[PBEsol on r²SCAN geometries] La_i in amorphous WSi2, inserted into the largest voids, then relaxed, average over sites (remark: the same calculation in r2SCAN missed its lab check; a learned potential made the glass; other atoms move most in some hops; single hops understate the barrier to diffusion): barrier of the easiest single hop = 1.84 eV, solution energy at the easiest hop's saddle (against bulk La) = 1.24 eV
[PBEsol on r²SCAN geometries] Y_i in amorphous Ta50N32O18, inserted into the largest voids, then relaxed, average over sites (remark: the same calculation in r2SCAN missed its lab check; a learned potential made the glass; other atoms move most in some hops; single hops understate the barrier to diffusion): barrier of the easiest single hop = 1.86 eV, solution energy at the easiest hop's saddle (against bulk Y) = -0.65 eV
[r2SCAN] vanadium interstitial in amorphous Ru50Zr50, inserted into the largest voids, then relaxed, average over sites (remark: this method missed its lab check; a learned potential made the glass; some hops end in hardly any well; single hops understate the barrier to diffusion): barrier of the easiest single hop = 1.18 eV
[r2SCAN] Bi_i in amorphous TaB2, inserted into the largest voids, then relaxed, average over sites (remark: this method missed its lab check; a learned potential made the glass; other atoms move most in some hops; single hops understate the barrier to diffusion): barrier of the easiest single hop = 3.87 eV, solution energy at the easiest hop's saddle (against bulk Bi) = 9.17 eV
[r2SCAN] an extra Si atom in amorphous Ni55W45, relaxed from the largest voids, mean over sites (remark: this method missed its lab check; a learned potential made the glass; single hops understate the barrier to diffusion): barrier of the easiest single hop = 1.56 eV
[r2SCAN] Y_i in amorphous W64B20N16, inserted into the largest voids, then relaxed, average over sites (remark: this method missed its lab check; a learned potential made the glass; other atoms move most in some hops; some hops end in hardly any well; single hops understate the barrier to diffusion): barrier of the easiest single hop = 3.93 eV, solution energy at the easiest hop's saddle (against bulk Y) = 3.30 eV
[r2SCAN] Sb_i in amorphous Ti35Al15N50, inserted into the largest voids, then relaxed, average over sites (remark: this method missed its lab check; a learned potential made the glass; other atoms move most in some hops; single hops understate the barrier to diffusion): barrier of the easiest single hop = 2.60 eV, solution energy at the easiest hop's saddle (against bulk Sb) = 4.31 eV
[r2SCAN] Y_i in amorphous Cu50Zr50, inserted into the largest voids, then relaxed, average over sites (remark: this method missed its lab check; a learned potential made the glass; some hops end in hardly any well; single hops understate the barrier to diffusion): barrier of the easiest single hop = 1.56 eV